First-principles data

melt-quenched amorphous InGaZnO4 (quench rate 3 K/ps), Zn atom (bonded to 4 O; 2.65 Å from the defect) at interstitial H (charge +1; as a hydroxyl; nearest metals Ga at 2.4 Å, In at 2.6 Å, Zn at 2.7 Å, Zn at 2.7 Å and Ga at 2.9 Å) / LAK on r2SCAN geometries (remark: such values missed their lab check; a learned potential made the glass) / quadrupole coupling C_Q of ⁶⁷Zn: -15.0 MHz